Computed values

tetragonal OsTi₂Sr₂KO₉ (P4mm) by r2SCAN+U => shear modulus μ 103 GPa, Young's modulus 259 GPa
cubic InNbFe₂ (Fm-3m) by r2SCAN+rVV10 => ΔE_f 0.02 eV atom⁻¹
cubic Pa₄GaSe₃ (Pm-3m) by DFT-r2SCAN => largest local moment 0.71 μB, spontaneous magnetization 0.09 T, spin polarization ratio at the Fermi energy (absolute value) 70 %, energy gain of the FM state over the most stable alternative spin configuration 25 meV per magnetic atom
RuRe2O6 (Pbcn), element: Ru by r2SCAN, with a core hole => mean Ru 3d5/2 BE (with core hole) 280.91 eV, range of Ru 3d5/2 core-level binding energies across sites 0.00 eV
Fe₄KSb₁₂ skutterudite by DFT-r2SCAN => mass density 7.23 g/cm^3, E_coh per atom 2.98 eV atom⁻¹, total density of states (TDOS) at E_F 0.36 per eV per atom
orthorhombic GaO (Pnnm) by DFT-r2SCAN => mass density 4.82 g/cm^3, energy relative to competing phases 36 meV/atom, E_coh per atom 4.57 eV atom⁻¹
monoclinic Fe₃Li₅O₈ (C2/m) by r2SCAN+U => V/N 8.6 Å³/atom
monoclinic MoGaO₄ (C2/m) by DFT-r2SCAN => bulk modulus 243 GPa